Calculated properties

[HSE] Rh2CoAl3 (P4/mmm) (remark: doubtful: it includes the strain energy of another functional's geometry): E_f = -1.11 eV/atom
[r2SCAN+rVV10] Ta₂IrO₆ (P3̄m1) (remark: doubtful: it includes the strain energy of another functional's geometry): E_f = -2.11 eV/atom
[r²SCAN] Co3Ga2Zn2 (R-3m): E_f = 0.00 eV/atom
[GGA-PBEsol] Ca₄RhAl₃ (Pmm2): E_f = -0.29 eV/atom